First-principles data

| compound | space group | system | functional | result |
|---|---|---|---|---|
| Cs<sub>2</sub>PbTe<sub>2</sub> | Ibam | ε<sub>biax</sub> = -1.2% in the (001) plane | PBEsol+D3(BJ) | calculated band gap 1.62 eV |
| MgMn<sub>2</sub>O<sub>6</sub>Pb | R3 | - | vdW-DF-cx | DOS within ~0.2 eV of E<sub>F</sub> 0.229 states/eV per atom; spin polarization near E<sub>F</sub> 92.89 %; maximum local spin moment 2.907 Bohr magnetons |